{"compound": "zinc-blende Si0.5Ge0.5", "system": "Co interstitial (Co_i), chemically ordered alloy, most stable configuration on the diffusion path", "method": "DFT (PBEsol)", "remark": "a rival form or path lies close; not checked against measurements", "relaxation volume (charge +1, Fermi level at the valence band top) [Å³]": 2.3, "relaxation volume (charge +1, Fermi level at the conduction band bottom) [Å³]": -0.8}
{"compound": "gas-phase ion-pair formation e⁻ + GeEt3Cl → GeEt3⁺ + Cl⁻ + e⁻", "method": "r²SCAN-D4//ωB97X-D3(BJ)", "remark": "not checked against measurements", "thermochemical threshold energy at 0 K [eV]": 7.02}
{"compound": "oxygen vacancy in amorphous Ga2O3", "system": "averaged across samples", "method": "HSE06 + transition-state theory with r²SCAN prefactors", "remark": "a learned potential made the glass; not checked against measurements", "log10 of the defect's diffusivity in cm²/s (at 100 °C, Fermi level at the conduction band minimum, with trapping at charge 0)": -32.5, "log10 of the defect's diffusivity in cm²/s (at 200 °C, Fermi level at the conduction band minimum, with trapping at charge 0)": -25.8, "log10 of the defect's diffusivity in cm²/s (at 300 °C, Fermi level at the conduction band minimum, with trapping at charge 0)": -21.4, "log10 of the defect's diffusivity in cm²/s (at 400 °C, Fermi level at the conduction band minimum, with trapping at charge 0)": -18.3}
{"compound": "HfO2 with the monoclinic P21/c structure and dual cation substitution by Al (6.25%) and V (6.25%)", "system": "stress-free, Hf28Al2V2O64 SQS supercell, one configuration", "method": "DFT (PBEsol)", "mean static permittivity (at fixed strain)": 21.6, "lowest principal static permittivity (at fixed strain)": 16.1, "middle principal static permittivity (at fixed strain)": 24.1, "highest principal static permittivity (at fixed strain)": 24.8}
{"compound": "an extra Li atom in amorphous W2N", "system": "relaxed from the largest voids, mean over sites", "method": "r2SCAN meta-GGA", "remark": "this method missed its lab check; a learned potential made the glass; the glass settled further at some sites; some hops don't start from their lowest state; a lower path may be missing; single hops understate the barrier to diffusion", "barrier of the easiest single hop [eV]": 1.38, "solution energy at the easiest hop's saddle (against bulk Li) [eV]": 0.38}
{"compound": "β-Si3N4(0001) with 6.0 OH and 6.0 NH per nm²", "system": "reaction O-H* + Hf(MeCp)2Me2 → O-Hf(MeCp)Me2* + MeCpH (Hf(MeCp)2Me2 = dimethylbis(methylcyclopentadienyl)hafnium), 1.50 nm² cell", "method": "ωB97M-V//r²SCAN+rVV10", "remark": "not checked against measurements; the slab has a lower form", "reaction energy (from the separated reactants to the adsorbed products) [eV]": -0.94, "reaction energy (from the separated reactants to the separated products) [eV]": -0.39, "desorption energy of the gaseous product [eV]": 0.55}
{"compound": "a 6-atom Cu cluster on fluorinated α-Al2O3(0001), with 15.3 bridging F per nm²", "system": "lowest form found, unreacted with the surface", "method": "r²SCAN+rVV10", "remark": "this method missed its lab check; the program warned about an electronic state", "energy to detach one atom as an isolated adatom [eV]": 3.00}
{"compound": "gaseous InFI2", "system": "name: fluorodiiodoindium", "method": "ωB97M-V//ωB97X-D3(BJ)", "remark": "not checked against measurements; probably a little low, as the bonds to iodine come out too short", "vertical electron affinity [eV]": 1.18, "anion vertical detachment energy [eV]": 3.23}
{"compound": "bare W(110)", "system": "MoCl5 adsorbed, 1.13 nm² cell", "method": "optB88-vdW//r²SCAN+rVV10", "remark": "not checked against measurements; a lower, reacted state exists", "molecular adsorption energy (negative if bound) [eV]": -6.05}
{"compound": "coherently strained Al0.25Ga0.75N on GaN(0001)", "system": "Ga atom (bonded to 3 N at 1.93 to 1.94 Å; 2.0 Å from the defect's centre; 1.6 Å into the GaN from the interface at the N face (000-1) of GaN) at an N vacancy (charge +1; 0.9 Å into the GaN from the interface at the N face (000-1) of GaN) in a stack", "method": "HSE06 ΔSCF", "remark": "atoms' shifts narrowly missed their lab check; one small model of the interface; the alloy is an ordered stand-in", "core-level Ga 2p binding-energy shift (relative to the mean line inside the GaN without the defect) [eV]": 0.54}
{"compound": "monoclinic O2Zr", "space_group": "P21/c, #14", "system": "N atom occupying an O lattice site paired with a vacant O site (NO–VO), charge 0, spin 1/2, on the O site with 4 Zr at a mean 2.21 Å and the O site with 3 Zr at a mean 2.09 Å, about C1 symmetry, nucleus: Zr with 6 O at 2.04 to 2.27 Å, with the most spin", "method": "DD-PBE0 on HSE06 geometries", "remark": "hardly checked against measurements for such a metal; much of the isotropic part may be the PAW potential's error; the isotropic part is numerically unsure by about 3 MHz; the orbital term is left out, and may be large; the isotropic part lacks core polarization", "isotropic ⁹¹Zr hyperfine coupling a [MHz]": -80.8}
{"compound": "Y-doped rutile TiO2 with 2 Y replacing Ti and 1 O vacancy per 8 formula units", "system": "lowest-energy arrangement considered, (110) film with in-plane lattice parameters fixed to those of MoO2, SG C2", "method": "DFT-LDA", "remark": "not checked against measurements; the rutile cell is partly reconstructed; functionals give different space groups; for one orientation of the dopants", "strain energy relative to the stress-free cell [meV per formula unit]": 232.2, "mean in-plane stress (positive if tensile) [GPa]": -0.1, "strain imposed on the film's plane through the basal lattice constant (positive if tensile) [%]": 2.52, "strain imposed on the film's plane through lattice constant c (positive if tensile) [%]": -11.03}
{"compound": "amorphous InGaZnO4 with 6.9 OH groups/nm²", "system": "Mo atom (in HMoO3; bonded to 3 O, and to O of the surface) of the adsorbed product of the step O-MoO2Cl* + H2O → O-MoO2(OH)* + HCl (earlier: MoO2Cl2 binds at O-H and loses Cl as HCl), adsorption density 0.86 nm⁻²", "method": "r²SCAN+rVV10", "remark": "one small patch, and a learned potential made the glass; the surface is metastable, as it has a lower form; the product may have lower forms", "shortest bond length Mo-O [Å]": 1.70, "longest bond length Mo-O [Å]": 1.83, "bond length Mo-O (to the surface) [Å]": 1.83, "height above the adsorbate-free surface's top heavy atom [Å]": 0.0}
{"compound": "amorphous gallium zinc oxide with an atomic Ga:Zn ratio of 1:1", "system": "O atom (bonded to 3 Ga; 3.15 Å from the defect) at an O vacancy (charge 0; the missing O was bonded to 2 Ga and 2 Zn; nearest metals Ga at 1.4 Å, Ga at 1.6 Å, Zn at 2.3 Å, Zn at 2.8 Å and Zn at 2.9 Å)", "method": "r2SCAN meta-GGA", "remark": "not checked against measurements; a learned potential made the glass; with the core hole its sign may differ", "initial-state O 1s binding-energy shift (relative to its element's mean in the defect-free film) [eV]": -0.56, "initial-state O 1s binding-energy shift (relative to the same atom without the defect) [eV]": -0.12}
{"compound": "gaseous SeH(vinyl)", "system": "name: hydrido(vinyl)selenium", "method": "ωB97X-D3(BJ)", "Hirshfeld charge on the Se atom [e]": 0.01, "Hirshfeld charge on the lone H on the central Se [e]": 0.05, "Hirshfeld charge on the vinyl ligand [e]": -0.06}
{"compound": "GeRuTi", "space_group": "Ima2, #46", "system": "geometry optimized at the r²SCAN level, axis convention c < a < b", "method": "DFT (PBEsol)", "ballistic conductance per area (across the (001) plane) [×10¹⁵ S/m²]": 0.136, "ballistic conductance per area (across the (100) plane) [×10¹⁵ S/m²]": 0.255, "ballistic conductance per area (across the (010) plane) [×10¹⁵ S/m²]": 0.108, "ballistic conductance per area (across the (110) plane) [×10¹⁵ S/m²]": 0.233, "ballistic conductance per area (across the (101) plane) [×10¹⁵ S/m²]": 0.205, "ballistic conductance per area (across the (011) plane) [×10¹⁵ S/m²]": 0.138}
{"compound": "second intermediate in the aqueous cleavage of the Si-C bond of Si(OH)3-CH(SiH3)2 (a cluster model of SiC or SiCO) by acid hydrolysis with H3O⁺", "system": "3 further explicit waters, etchant at 1 mol/L, dissociative path; at this point: with the bond broken and nothing in its place", "method": "B3LYP-D4/C-PCM", "Si-C distance (bond to the leaving group) [Å]": 3.886}
{"compound": "bare α-quartz SiO2(0001), closed by siloxane bridges", "method": "r²SCAN ΔSCF on r²SCAN+rVV10 geometries", "remark": "its lab check passed, but had no case like this", "core-level Si 2p3/2 binding energy (interior line, about 4 Å deep, from the vacuum level, calibrated to one measured line) [eV]": 108.99, "core-level O 1s binding energy (interior line, about 4 Å deep, from the vacuum level, calibrated to one measured line) [eV]": 538.31}
{"compound": "In-Ga-Zn oxide (amorphous, 5:1:6 metal atomic ratio)", "system": "In atom (bonded to 5 O; 3.97 Å from the defect) at an O vacancy holding one H (charge +1; as H on metal; the missing O was bonded to 3 In; nearest metals In at 2.1 Å, In at 2.3 Å, In at 2.6 Å, In at 2.9 Å and In at 3.3 Å)", "method": "r2SCAN meta-GGA", "remark": "such values missed their lab check, which had only other elements; a learned potential made the glass", "quadrupole coupling C_Q of ¹¹⁵In [MHz]": 157, "field-gradient asymmetry η": 0.40}
{"compound": "vacuum-separated HfO2 (001) slab containing 2 cation planes and constructed from the tetragonal structure (space group P42/nmc)", "system": "Miller indices referred to a 3.6 × 3.6 × 5.2 Å cell, clean surface, symmetry-constrained", "method": "r²SCAN+rVV10", "remark": "not checked against measurements; keeps its phase only while its symmetry is held", "surface energy (mean of both faces) [J/m²]": 1.63, "energy relative to the bulk monoclinic (P21/c) phase [meV per cation]": 1423.4, "energy above the lowest structure found for this film [meV per cation]": 9, "magnitude of the difference between its faces' vacuum levels [eV]": 0.00}
{"compound": "N dangling bond (backed by two Si) with O in place of the N near the interface of Si3N4 on Si(001)", "system": "0.6 Å deep in a-Si3N4, measured from interface 2", "method": "r2SCAN meta-GGA", "remark": "one site in one model; not checked against measurements", "passivation reaction energy (negative if exothermic) exchanging atoms with O2 molecules and N2 molecules (Fermi level at mid-gap of Si) [eV]": -3.79}
{"compound": "gas-phase oxidative-addition pathway from Pt(CH3)2 + Si2H6 to Pt(SiH3)2(CH3)2", "method": "ωB97X-D3(BJ)", "remark": "a species has a lower, rearranged form", "Si-Si distance (broken bond, in the product) [Å]": 3.15, "Si-Si Mayer bond order (broken bond, in the product)": 0.10, "Pt-Si distance (new bond in the product) [Å]": 2.29, "Pt-Si Mayer bond order (new bond in the product)": 0.93, "Hirshfeld charge on the Pt in the product [e]": 0.26}
{"compound": "6-cation-layer CeO2(100) slab (fluorite, Fm-3m) in vacuum", "system": "after adsorption of 3 H2O per 29 Å² on each of the two surfaces", "method": "r²SCAN on r²SCAN+rVV10 geometries", "remark": "not checked against measurements", "energy relative to the bulk cubic (fluorite, Fm-3m) phase and free H2O at 0 K [meV per cation]": -97.8}
{"compound": "scission of surface-bound CH3N(C)CH2CHNC into surface-bound CH3N(C)CH2CH and CN on the Al/Co termination of CoAl(110)", "method": "rev-vdW-DF2", "remark": "this method missed its lab check", "activation barrier from the adsorbed reactant [eV]": 0.88}
{"compound": "gas-phase reaction Mg(OiPr)2 + NH3 → Mg(NH2)(OiPr) + iPrOH", "method": "ωB97M(2)//PBE0-D3(BJ)", "remark": "not checked against measurements; the saddle lies below the separated products; the reactants first form a complex; the barrier from the reactants' complex may be much higher", "activation enthalpy at 298 K (one step, from separated reactants) [kJ/mol]": -35.7}
{"compound": "gas-phase reaction Rh(allyl)(chd) + NH3 → Rh(NH2)(chd) + propene", "system": "chd: 1,3-cyclohexadiene", "method": "transition-state theory on r²SCAN-D4//PBE0-D3(BJ)", "remark": "not checked against measurements; the saddle lies below the separated products; the barrier from the reactants' complex may be much higher", "log10 of the rate per molecule in s⁻¹ under 100 Pa of the co-reactant (200 °C)": -4.0, "log10 of the rate per molecule in s⁻¹ under 100 Pa of the co-reactant (300 °C)": -2.8, "log10 of the rate per molecule in s⁻¹ under 100 Pa of the co-reactant (400 °C)": -2.0}
{"compound": "amorphous indium gallium oxide with an atomic In:Ga ratio of 1:1", "system": "In atom (bonded to 7 O; 3.23 Å from the defect) at interstitial H (charge +1; as a hydroxyl; nearest metals Ga at 2.3 Å, Ga at 2.3 Å, Ga at 2.5 Å, Ga at 2.9 Å and In at 3.2 Å)", "method": "LAK on r²SCAN geometries", "remark": "such values missed their lab check, which had only other elements; a learned potential made the glass", "quadrupole coupling C_Q of ¹¹⁵In [MHz]": -227}
{"compound": "clean Si(001)-2×1, strained by +1.5% in its plane", "system": "reaction C (adatom) + Si (top layer) → C (top layer) + Si (adatom) (an adatom's exchange into the top layer), 2.44 nm² cell", "method": "transition-state theory on rev-vdW-DF2//r²SCAN+rVV10", "remark": "not checked against measurements; a bare dimer is flat rather than buckled in some state; on this stretched face a flat dimer may be lower", "log10 of the rate constant of crossing the barrier in s⁻¹ (from the start of the path, 400 °C)": 7.0, "log10 of the rate constant of crossing the barrier in s⁻¹ (from the start of the path, 600 °C)": 8.4, "log10 of the rate constant of crossing the barrier in s⁻¹ (from the start of the path, 800 °C)": 9.3, "log10 of the rate constant of crossing the barrier in s⁻¹ (from the start of the path, 1000 °C)": 9.9}
{"compound": "bare Co(0001) slab", "system": "surface Co atom (bonded to 9 Co, and to C of the adsorbate; 0.1 Å above the adsorbate-free surface's top heavy atom; one of 2 alike) beside reacted AlEt3 (split into C4H10Al (on Co) and C2H5 (on Co)), adsorption density 1.19 nm⁻²", "method": "r²SCAN+rVV10", "remark": "other products may be lower", "shortest bond length Co-Co [Å]": 2.42, "longest bond length Co-Co [Å]": 2.51, "bond length Co-C (to the adsorbate) [Å]": 2.19}
{"compound": "In-Ga-Zn oxide (amorphous, 4:1:1 metal atomic ratio)", "system": "In atom (bonded to 6 O at 2.06 to 2.58 Å), melt-quench model no. 3, without defects", "method": "r²SCAN with semicore states", "remark": "such values missed their lab check, which had only other elements; a learned potential made the glass", "quadrupole coupling C_Q of ¹¹⁵In [MHz]": 273}
{"compound": "adlayer of Cp on Si-terminated HfSi(210) (axes b < c < a)", "system": "A = 2.14 nm²", "method": "optB88-vdW//rev-vdW-DF2", "remark": "not checked against measurements; a forced packing, past saturation", "mean formation energy per adsorbate (4.7 per nm², against CH4(g) and H2(g)) [eV]": 5.47}
{"compound": "cyclo[CH2CH2CH2CHCHCH] adsorbate on the Si-terminated (112) facet of tetragonal MoSi2", "method": "rev-vdW-DF2", "shortest bond from adsorbate C to surface Si [Å]": 1.96, "longest C-C bond length within the adsorbate [Å]": 1.56}